Mg2NbN3 in C2/m, compare: structure | LDA against the same structure | E − E_ref (LDA, ref: lower-energy structure in the trial report): -25 meV/atom
CsOH·2H2O in P4mm, compare: structure | LDA against the same structure | E − E_ref (LDA, ref: lower-energy structure in the trial report): 22 meV/atom
TaCoGe in Pnma, compare: structure | LDA against the same structure | E − E_ref (LDA, ref: lower-energy structure in the trial report): 69 meV/atom
quartz-type germania, compare: structure | LDA against the same structure | E − E_ref (LDA, ref: lower-energy structure in the trial report): 143 meV/atom
Sr(OH)2·H2O in Pm, compare: structure | LDA against the same structure | E − E_ref (LDA, ref: lower-energy structure in the trial report): 30 meV/atom
KAgS in P6_3/mmc, compare: structure | LDA against the same structure | E − E_ref (LDA, ref: lower-energy structure in the trial report): -24 meV/atom
Rb2LiAlF6 in Fm-3m, compare: structure | LDA against the same structure | E − E_ref (LDA, ref: lower-energy structure in the trial report): 13 meV/atom
KAlSi3O8 in P3, compare: structure | LDA against the same structure | E − E_ref (LDA, ref: lower-energy structure in the trial report): 22 meV/atom
LiLuO2 in I41/amd, compare: structure | LDA against the same structure | E − E_ref (LDA, ref: lower-energy structure in the trial report): 7 meV/atom
BeCN2 in I-4m2, compare: structure | LDA against the same structure | E − E_ref (LDA, ref: lower-energy structure in the trial report): 161 meV/atom
Cs2Si2S5 in I-42m, compare: structure | LDA against the same structure | E − E_ref (LDA, ref: lower-energy structure in the trial report): 26 meV/atom
1T-manganese dioxide in P-3m1, compare: structure | LDA against the same structure | E − E_ref (LDA, ref: lower-energy structure in the trial report): 144 meV/atom